Calculated properties

harmonic transition-state theory on rev-vdW-DF2 predicts that the Langmuir–Hinshelwood step Ta(CH3CH(CH2)CH3)F4(ad) + H(ad) → TaF4(ad) + CH3CH(CH3)CH3(ad) on Al3Ta(110) with Al termination (remark: this method missed its lab check on barriers; a lower minimum lies just before the saddle) has a log10 of the forward rate constant in s⁻¹ (200 °C, per site at unit coverages) of 9.9, a log10 of the forward rate constant in s⁻¹ (300 °C, per site at unit coverages) of 10.6 and a log10 of the forward rate constant in s⁻¹ (400 °C, per site at unit coverages) of 11.0.

harmonic transition-state theory on RPBE//rev-vdW-DF2 predicts that the surface reaction SiH2Cl2* → SiHCl2* + H* on the silicon-terminated (111) face of C54-phase TiSi2 at an initial N(CH3)2 coverage of 3.7 per nm² (1.36 nm² cell) (remark: an adsorbed state may be short-lived; it may split as it lands; the layer rearranges into a higher form than its reference, and a lower one may exist; the reactant is unbound in this method, so this means little) has a log10 of the forward rate constant in s⁻¹ (200 °C) of -3.0, a log10 of the forward rate constant in s⁻¹ (300 °C) of -0.5 and a log10 of the forward rate constant in s⁻¹ (400 °C) of 1.3.

harmonic transition-state theory on r2SCAN+rVV10//rev-vdW-DF2 gives the surface reaction CHCNC_ads → CHC_ads + CN_ads over Ru(10-15) (remark: the same calculation in rev-vdW-DF2 missed its lab check on barriers) a log10 of the forward rate constant in s⁻¹ (200 °C) of 7.7, a log10 of the forward rate constant in s⁻¹ (300 °C) of 8.9, a log10 of the forward rate constant in s⁻¹ (400 °C) of 9.7 and a log10 of the backward rate constant in s⁻¹ (300 °C, per site at unit coverages) of -8.5.

harmonic transition-state theory on optB88-vdW//rev-vdW-DF2 predicts that dissociation of adsorbed Mo(CH3NCH2) into Mo* and CH3NCH2* on Mo(321) (remark: the same calculation in rev-vdW-DF2 missed its lab check on barriers; an earlier saddle may be higher) has a log10 of the forward rate constant in s⁻¹ (200 °C) of 10.1, a log10 of the forward rate constant in s⁻¹ (300 °C) of 10.6, a log10 of the forward rate constant in s⁻¹ (400 °C) of 10.9 and a log10 of the backward rate constant in s⁻¹ (300 °C, per site at unit coverages) of 10.8.